Mg6SeTe5 (#12), shear strain of +2.4% between the [001] and [010] directions by hybrid DFT (HSE06) (remark: doubtful) => effective mass of electrons 0.23 m_e
RbAsS3 (Immm) by mBEEF => effective mass of electrons 1.41 m_e
TiSiC2 (P63mc) by DFT (LDA) => effective mass of electrons 0.35 m_e
C7H8N4Te (#4) by DFT (LDA) (remark: doubtful) => effective mass of electrons 5.48 m_e
LaNO2Zr (#51) by DFT (r2SCAN) => effective mass of electrons 0.55 m_e
AlInS2Te (#8) by HSE06+D3(BJ) => effective mass of electrons 0.21 m_e
AlPSnS (P3m1) by rev-vdW-DF2 (remark: doubtful) => effective mass of electrons 0.17 m_e
MgCd2Zn4Te7 (R3m), -0.75% biaxial strain in the (0001) plane by DFT (r2SCAN) => effective mass of electrons 0.12 m_e
tellurite (tellurium dioxide), under 4 GPa by rev-vdW-DF2 => effective mass of electrons 0.58 m_e
Al5AsGaSb5 (#1) by DFT-PBEsol => effective mass of electrons 0.16 m_e
C6H14O5 (#5) by r²SCAN+rVV10 => effective mass of electrons 2.56 m_e
CeFN (#166), using the ThNF cell parameters by r²SCAN+D3(BJ) (remark: doubtful) => effective mass of electrons 7.57 m_e